According to DFT-PBEsol, Ti₉C₄ (P31m, #157) (compare: mixture) has a volume calculated with the PBEsol functional of 13.17 Å³ per atom, a PBEsol formation energy of -0.595 eV/atom and a maximum local magnetic moment (PBEsol) of 0.00 Bohr magnetons.

At the DFT-PBEsol level, MnFe4CoRh2 (P4mm) (compare: elements) shows a volume calculated with the PBEsol functional of 12.09 Å³ per atom, a PBEsol formation energy of 0.044 eV/atom and a maximum local magnetic moment (PBEsol) of 3.04 Bohr magnetons.

At the DFT-PBEsol level, Hf3SiC2 (P63/mmc) (compare: mixture) shows a volume calculated with the PBEsol functional of 14.23 Å³ per atom and a PBEsol formation energy of -0.926 eV/atom.